DFT results

formula & space group & system & theory & remark & result \\
\hline
beta-Si3N4 & P63/m & interstitial O, charge +1, spin 1/2, about C1 symmetry, nucleus: N with 1 O at 1.30 Å and 2 Si at 1.80 Å, with the most spin & r²SCAN on HSE06 geometries & in a test radical the isotropic part was over 25% off the all-electron value & ¹⁴N isotropic hyperfine coupling constant 39.4 MHz; ¹⁴N dipolar HFCC A$_{dip}$ (A∥ = A$_{iso}$ + 2A_dip) 31.3 MHz \\
monoclinic ZrO$_2$ & - & N interstitial, charge 0, spin 1/2, about C1 symmetry, nucleus: N with 1 O at 1.38 Å and 3 Zr at 2.20 to 2.74 Å, part of the defect and with the most spin & DD-PBE0 on HSE06 geometries & this charge is never the stable one & ¹⁴N isotropic hyperfine coupling constant 21.9 MHz; ¹⁴N dipolar HFCC A$_{dip}$ (A∥ = A$_{iso}$ + 2A_dip) 36.7 MHz; quadrupolar coupling constant C$_Q$ for nitrogen-14 -5.89 MHz; net spin within the atom's Voronoi cell 0.687 electrons \\
wurtzite AlN & - & N vacancy next to an O-on-N substitution, charge -1, spin 1/2, about Cs symmetry, nucleus: N with 4 Al at 1.86 to 1.91 Å, 3.46 Å from the atom with the most spin, mean of 2 alike & hybrid DFT (HSE06) & - & ¹⁴N isotropic hyperfine coupling constant 23.3 MHz; ¹⁴N dipolar HFCC A$_{dip}$ (A∥ = A$_{iso}$ + 2A_dip) 2.42 MHz; quadrupolar coupling constant C$_Q$ for nitrogen-14 0.21 MHz; quadrupolar asymmetry parameter η$_Q$ 0.62; net spin within the atom's Voronoi cell 0.055 electrons; s-projected spin magnetization within the atom's PAW sphere 0.008 electrons \\
4H-SiC & - & N interstitial next to a P-on-Si substitution, 4H polytype, charge +1, spin 1/2, on the quasi-cubic site of Si, about C1 symmetry, nucleus: N with 1 C at 1.36 Å and 2 Si at 1.70 to 1.72 Å, part of the defect, 1.36 Å from the atom with the most spin & hybrid DFT (HSE06) & - & ¹⁴N isotropic hyperfine coupling constant -2.33 MHz; ¹⁴N dipolar HFCC A$_{dip}$ (A∥ = A$_{iso}$ + 2A_dip) 4.86 MHz; quadrupolar coupling constant C$_Q$ for nitrogen-14 -3.54 MHz; quadrupolar asymmetry parameter η$_Q$ 0.30; net spin within the atom's Voronoi cell 0.075 electrons; site-projected net spin of p character (PAW sphere) 0.044 electrons \\
sinoite (Si$_2$N$_2$O) & - & Cu-on-Si substitution, charge +1, spin 2, about C1 symmetry, nucleus: N with 2 Si at 1.76 Å and 1 Cu at 1.85 Å, 1.85 Å from the atom with the most spin & DD-PBE0 on HSE06 geometries & - & ¹⁴N isotropic hyperfine coupling constant 13.7 MHz; ¹⁴N dipolar HFCC A$_{dip}$ (A∥ = A$_{iso}$ + 2A_dip) 8.23 MHz; quadrupolar coupling constant C$_Q$ for nitrogen-14 4.10 MHz; net spin within the atom's Voronoi cell 0.861 electrons \\
monoclinic Ga$_2$O$_3$ & - & N-on-O substitution, charge 0, spin 1/2, on the O site with 3 Ga at a mean 1.87 Å, about Cs symmetry, nucleus: N with 3 Ga at 1.88 to 1.96 Å, part of the defect and with the most spin & DD-PBE0 on HSE06 geometries & - & ¹⁴N isotropic hyperfine coupling constant 34.0 MHz; ¹⁴N dipolar HFCC A$_{dip}$ (A∥ = A$_{iso}$ + 2A_dip) 41.5 MHz; quadrupolar coupling constant C$_Q$ for nitrogen-14 4.28 MHz; net spin within the atom's Voronoi cell 0.889 electrons \\
alpha-GaN & - & F-on-N substitution, charge +1, spin 1/2, about Cs symmetry, nucleus: N with 4 Ga at 1.94 to 1.95 Å, 1.95 Å from the atom with the most spin, mean of 2 alike & hybrid DFT (HSE06) & this charge is never the stable one & ¹⁴N isotropic hyperfine coupling constant 23.8 MHz; ¹⁴N dipolar HFCC A$_{dip}$ (A∥ = A$_{iso}$ + 2A_dip) 2.62 MHz; quadrupolar coupling constant C$_Q$ for nitrogen-14 -0.12 MHz; quadrupolar asymmetry parameter η$_Q$ 0.61; net spin within the atom's Voronoi cell 0.058 electrons; s-projected spin magnetization within the atom's PAW sphere 0.008 electrons \\
ZnGaInO$_4$ & P2/m & Sn-on-Ga substitution next to a N-on-O substitution, Ga and Zn ordered in rows, charge +1, spin 1/2, on the O site with 2 Ga and 2 Zn at a mean 2.03 Å, about C1 symmetry, nucleus: N with 1 Ga at 1.92 Å, 1 Zn at 1.98 Å and 1 Sn at 2.03 Å, part of the defect and with the most spin & r²SCAN on HSE06 geometries & in a test radical the isotropic part was over 25% off the all-electron value & ¹⁴N isotropic hyperfine coupling constant 55.7 MHz; ¹⁴N dipolar HFCC A$_{dip}$ (A∥ = A$_{iso}$ + 2A_dip) 37.6 MHz \\
hexagonal BN & - & O-on-N substitution, at the measured lattice, charge 0, spin 1/2, about Cs symmetry, nucleus: N with 3 B at 1.43 to 1.46 Å, 3.88 Å from the atom with the most spin, mean of 2 alike & r²SCAN on HSE06 geometries & in a test radical the isotropic part was over 25% off the all-electron value & ¹⁴N isotropic hyperfine coupling constant 0.49 MHz; ¹⁴N dipolar HFCC A$_{dip}$ (A∥ = A$_{iso}$ + 2A_dip) 0.12 MHz \\
c-In$_2$O$_3$ & - & N-on-O substitution next to a N-on-O substitution, charge +1, spin 1/2, about C2 symmetry, nucleus: N with 1 N at 1.40 Å and 3 In at 2.22 to 2.30 Å, part of the defect and with the most spin, mean of 2 alike & hybrid DFT (HSE06) & - & ¹⁴N isotropic hyperfine coupling constant 18.0 MHz; ¹⁴N dipolar HFCC A$_{dip}$ (A∥ = A$_{iso}$ + 2A_dip) 22.9 MHz; quadrupolar coupling constant C$_Q$ for nitrogen-14 -3.97 MHz; quadrupolar asymmetry parameter η$_Q$ 0.51; net spin within the atom's Voronoi cell 0.442 electrons; s-projected spin magnetization within the atom's PAW sphere 0.012 electrons \\
alpha-Al$_2$O$_3$ & - & N-on-O substitution next to a N-on-O substitution, charge +1, spin 1/2, about C1 symmetry, nucleus: N with 1 N at 1.42 Å and 3 Al at 1.86 to 2.01 Å, part of the defect, 1.42 Å from the atom with the most spin & PBEsol on HSE06 geometries & - & ¹⁴N isotropic hyperfine coupling constant 2.08 MHz; ¹⁴N dipolar HFCC A$_{dip}$ (A∥ = A$_{iso}$ + 2A_dip) 13.9 MHz; net spin within the atom's Voronoi cell 0.259 electrons \\